Computed values

Task: estimate the ωB97M-V//r²SCAN+rVV10 result for the reaction O-H* + Ru(EtCp)2 → O-Ru(EtCp)* + EtCpH (Ru(EtCp)2 = bis(ethylcyclopentadienyl)ruthenium) on aminated m-HfO$_2$(001) with 3.8 bridging NH$_2$/nm² and 3.8 bridging OH/nm² (1.06 nm² cell) (remark: r2SCAN+rVV10 missed its lab check on barriers; a higher saddle may lie on the way; crowded by its periodic images; the slab has a lower form).
Answer: activation barrier (from the adsorbed state) 2.67 eV and transition-state energy (relative to the separated reactants) 1.57 eV

Q: What does optB88-vdW//r²SCAN+rVV10 give for the reaction [C2H3O2]* + Ru(acac)3 → acac* + [C2H3O2]Ru(acac)2* (Ru(acac)3 = tris(acetylacetonato)ruthenium) at a full inhibitor layer of acetic acid (bound by AcOH → C2H3O2* + ½ H2; 7.6 per nm²), less one molecule per cell, on bare Ru(0001) (1.57 nm² cell) (remark: not checked against measurements; from a constrained structure, not a true saddle; its electronic state is in doubt)?
A: The transition-state energy (relative to the separated reactants) is 4.57 eV and the activation barrier (from the adsorbed state) is 5.95 eV.

Task: estimate the optB88-vdW//r²SCAN+rVV10 result for the reaction Hf(MeCp)2Me2 → C14H19Hf* + H* (by C-H scission; Hf(MeCp)2Me2 = dimethylbis(methylcyclopentadienyl)hafnium) at a full inhibitor layer of butanethiol (bound by BuSH → C4H9S* + ½ H2; 6.1 per nm²), less one molecule per cell, on clean (111) facet of Cu (1.48 nm² cell) (remark: not checked against measurements; an unconfirmed saddle).
Answer: transition-state energy (relative to the separated reactants) 2.24 eV, activation barrier (from the adsorbed state) 3.16 eV and shift of the transition-state energy by the inhibitor (inhibited less uninhibited surface, each at its best site) 1.75 eV

Q: What does transition-state theory on HSE06-D3(BJ)//r²SCAN+rVV10 give for the reaction RuH(chd)(CO)2* + H2 → RuH(chd)(CO)(H2)* + CO on Si(100)-(2×1), with one H on each dimer atom, carrying the product of Ru(chd)(CO)3 → Ru(chd)(CO)2* + CO (1.18 nm² cell, gas at 10 Pa) (remark: not checked against measurements; an unconfirmed saddle; other bonds change too; the saddle may be that of another motion; with estimated vibrations)?
A: The Arrhenius activation energy of the reaction from the adsorbed state (250 °C) is 1.76 eV, the log10 of the rate constant of the reaction from the adsorbed state in s⁻¹ (250 °C) is -7.1, the log10 of the reverse rate constant in s⁻¹ (250 °C) is 9.5 and the log10 of the reaction probability per collision (250 °C) is -19.6.

Task: estimate the transition-state theory on rev-vdW-DF2//r²SCAN+rVV10 result for the reaction Y(MeCp)3 → C18H20Y* + H* (by C-H scission; Y(MeCp)3 = tris(methylcyclopentadienyl)yttrium) on clean (110) facet of W (1.13 nm² cell, gas at 10 Pa) (remark: this method missed its lab check on sticking probabilities; crowded by its periodic images).
Answer: log10 of the reverse rate constant in s⁻¹ (250 °C) 0.9 and log10 of the reaction probability per collision (250 °C) 0.0

Q: What does rev-vdW-DF2//r²SCAN+rVV10 give for the reaction [C6H5N]H* + Mn(iPr-amd)2 → [C6H5N]Mn(iPr-amd)* + HiPr-amd (Mn(iPr-amd)2 = bis(N,N'-diisopropylacetamidinato)manganese) at a full inhibitor layer of aniline (bound by aniline → C6H6N* + ½ H2; 4.5 per nm²), less one molecule per cell, on bare TiN(100) (1.78 nm² cell) (remark: not checked against measurements; the separated products may be too high)?
A: The reaction energy (from the separated reactants to the separated products) is 1.22 eV.

Task: estimate the HSE06-D3(BJ)//r²SCAN+rVV10 result for the reaction C4H12NSi* + H2 → C4H13NSi + H* at a full inhibitor layer of bis(dimethylamino)dimethylsilane (bound by SiMe2(NMe2)2 + H* → SiC4H12N* + C2H7N; 2.8 per nm²) on Co native oxide surface model: wurtzite CoO(0001), 5.7 OH/nm², all bridging (1.40 nm² cell) (remark: r2SCAN+rVV10 missed its lab check on layers' densities and losses; a higher saddle may lie on the way).
Answer: activation barrier (from the adsorbed state) 2.23 eV and transition-state energy (relative to the separated reactants) 2.16 eV

Task: estimate the optB88-vdW//r²SCAN+rVV10 result for the reaction O-[C3H9Si]* + Hf(NMe2)4 → O-Hf(NMe2)3* + [C3H9Si]NMe2 (Hf(NMe2)4 = tetrakis(dimethylamido)hafnium) at a full inhibitor layer of (dimethylamino)trimethylsilane (bound by SiMe3(NMe2) + H* → SiC3H9* + C2H7N; 3.3 per nm²), less one molecule per cell, on Si0.5Ge0.5(100), with OH on each dimer's Si and H on its Ge, on alternate sides of the row (1.22 nm² cell) (remark: not checked against measurements; one random arrangement of the alloy).
Answer: reaction energy (from the separated reactants to the adsorbed products) 0.27 eV and reaction energy (from the separated reactants to the separated products) -0.39 eV